Calculated properties

Formula	Symmetry	Method	Volume per atom [Å^3/atom]
monoclinic Cs(OF2)(PF6)	P2_1/m	r2SCAN+rVV10	15.6
monoclinic NaCaBiTi3O3F12	Cc	r2SCANh	14.3
triclinic CuIn4Se6	P1	DFT-r2SCAN	28.9
tetragonal MgZnP4	P4_1	HSEsol	21.0